Simulation summary

ωB97X-D3(BJ) gives the gas-phase oxidative addition Rh(EtCp)(CO) + H2S → RhH(EtCp)(SH)(CO) a r(S···H) in the product (cleaved bond) of 2.64 angstrom, a BO_Mayer(S–H) of the broken bond in the product of 0.04, a Rh-S distance in the product (new bond) of 2.33 angstrom, a MBO(Rh–S) for the new bond in the product of 0.94, a Rh-H distance in the product (new bond) of 1.54 angstrom and a MBO(Rh–H) for the new bond in the product of 0.85.